DFT results

With r2SCAN meta-GGA, we obtain for an oxygen vacancy close to the interface between amorphous Al2O3 and (-201) β-Ga2O3 (1.0 Å into the amorphous Al2O3 from interface 2, at a site bonded to 3 Al) (remark: one site in one model; shallow levels aren't counted; a lower structure may be missing) a stable charge across the gap of β-Ga2O3 of 2 e.